Simulation summary

B3LYP-D4/C-PCM run on cleavage of the Si–Si bond in the Si cluster model SiH(SiH3)2-SiH3 by aqueous OH⁻, 3 further explicit waters, etchant at 1 mol/L, associative path (remark: this method missed its lab check) finished: increase in Gibbs energy at 25 °C across the pair of points setting the barrier in ωB97M-V = 86.5 kJ/mol
B3LYP-D4/C-PCM run on H3PO4 attack on a Si(OSiH3)2F-OSiH3 cluster representing SiO2 with Si–O bond rupture in aqueous medium, 3 further explicit waters, etchant at 1 mol/L, associative path (remark: this method missed its lab check) finished: increase in Gibbs energy at 25 °C across the pair of points setting the barrier in ωB97M-V = 56.5 kJ/mol
B3LYP-D4/C-PCM run on aqueous oxidation of the Si-Si bond of SiH3-SiH3 (a cluster model of silicon) by H2O2 with NH3, 3 further explicit waters, etchant at 1 mol/L, its parts already together, multistep oxidation (remark: this method missed its lab check) finished: increase in Gibbs energy at 25 °C across the pair of points setting the barrier in ωB97M-V = 83.3 kJ/mol
B3LYP-D4/C-PCM run on aqueous reaction Si(NH2)3-NHSiH3 + HF + H3O⁺ (Si–N cleavage, silicon nitride cluster model), 3 further explicit waters, etchant at 1 mol/L, its parts already together, associative path (remark: this method missed its lab check; probably overstates the barrier, as another protonated group would leave first; another path, with a much lower barrier, may be taken instead; ωB97M-V's Si-N barriers are far below those from measured etch rates) finished: increase in Gibbs energy at 25 °C across the pair of points setting the barrier in ωB97M-V = 52.8 kJ/mol
B3LYP-D4/C-PCM run on NH3 attack on a SiF3-OSi(OH)3 cluster representing SiO2 with Si–O bond rupture in aqueous medium, 3 further explicit waters, etchant at 1 mol/L, associative path (remark: this method missed its lab check) finished: increase in Gibbs energy at 25 °C across the pair of points setting the barrier in ωB97M-V = 75.7 kJ/mol
B3LYP-D4/C-PCM run on wet chemical oxidation of the In-P bond in InP (cluster model InCl2(H2O)-PH2) by aqueous H2O2, 3 further explicit waters, etchant at 1 mol/L, multistep oxidation (remark: this method missed its lab check; the metal has fewer neighbors than in many solids, so may react far more easily than its film; the metal may hold too few waters; ωB97M-V's barriers on metals are below measured ones) finished: increase in Gibbs energy at 25 °C across the pair of points setting the barrier in ωB97M-V = 93.0 kJ/mol
B3LYP-D4/C-PCM run on the aqueous cleavage of the Si-N bond of Si(OH)3-NH2 (a cluster model of silicon nitride) by NH2OH (by its O), 3 further explicit waters, etchant at 1 mol/L, associative path (remark: this method missed its lab check; ωB97M-V's Si-N barriers are far below those from measured etch rates) finished: increase in Gibbs energy at 25 °C across the pair of points setting the barrier in ωB97M-V = 48.6 kJ/mol
B3LYP-D4/C-PCM run on aqueous cleavage of the Ge-H bond of GeH(GeH3)2-H (a cluster model of germanium) by HF with H3O⁺, 3 further explicit waters, etchant at 1 mol/L, its parts already together, direct path with no adduct (remark: this method missed its lab check; ωB97M-V's barriers for Ge and SiGe are far above those from measured etch rates) finished: increase in Gibbs energy at 25 °C across the pair of points setting the barrier in ωB97M-V = 129.9 kJ/mol